a-InGaZnO4, In atom (bonded to 5 O; to 6 O without the defect; 3.43 Å from the defect) (the higher in coupling of 2 such) at interstitial H (charge -1; as a hydroxyl; nearest metals Zn at 2.4 Å, Zn at 2.4 Å, Zn at 2.4 Å, Zn at 2.9 Å and Zn at 3.0 Å) by LAK on r2SCAN geometries (remark: such values missed their lab check, which had only other elements; a learned potential made the glass; metals trap two of the electrons, and in HSE06 such forms are almost never as stable as charge +1; includes a lasting rearrangement of the glass) => ¹¹⁵In nuclear quadrupole coupling constant (C_Q) 267 MHz